Calculated properties

r2SCAN meta-GGA predicts that the (01-12) face of Zn₁₅Hf₁₆OsO₄₈ [R3] has a surface energy of 1.36 J/m2.
r2SCAN meta-GGA gives the (061) face of Be₉Zn₃As₄Te₆ [C222] a surface energy of 0.53 J/m2.
r2SCAN+rVV10 gives the (011) surface of Ga3Te2S [Cm] a surface energy of 0.51 J/m2.
r2SCAN+rVV10 gives the (001) face of TiNb₃S₆ [Pmma] a surface energy of 1.34 J/m2.
r2SCAN meta-GGA gives the (0001) surface of D019 Fe3Ge [P63/mmc] a surface energy of 1.64 J/m2.
r2SCAN meta-GGA predicts that the (11-21) face of Al₃BC₃ [P-3c1] has a surface energy of 1.95 J/m2.
r2SCAN meta-GGA gives the (001) face of KAlAs₄ [Pnma] (remark: may be polar) a surface energy of 0.60 J/m2.
r2SCAN+rVV10 gives the (001) face of Pt₂BP₇F₂₄ [Pm] a surface energy of 0.11 J/m2.
r2SCAN+rVV10 predicts that the (101) face of La₃InTe₂ [Cmcm] has a surface energy of 0.72 J/m2.
r2SCAN meta-GGA predicts that the (10-12) face of Sc₂BAs₃O₁₂ [P6₃/m] (remark: perhaps lowered by a distortion) has a surface energy of 0.86 J/m2.
r2SCAN meta-GGA predicts that the (101) face of alpha-Bi₂Sn₂O₇ [Cc] (remark: may be polar) has a surface energy of 1.16 J/m2.
r2SCAN meta-GGA gives the (010) face of kyanite (Al₂SiO₅) a surface energy of 1.22 J/m2.
r2SCAN meta-GGA predicts that the (101) face of Lu₂Mo₃O₁₂ [P-42₁m] has a surface energy of 0.55 J/m2.
r2SCAN meta-GGA gives the (010) face of ordered Mg₀.₅Zn₀.₅Sn₀.₅Ge₀.₅N₂ [Pc] a surface energy of 1.76 J/m2.
DFT-LDA predicts that the (01-12) face of CaHf₇C₄N₄ [R3m] has a surface energy of 1.73 J/m2.
r2SCAN meta-GGA predicts that the (10-10) surface of Ti2Mo2ZnC3 [P63/mmc] has a surface energy of 2.13 J/m2.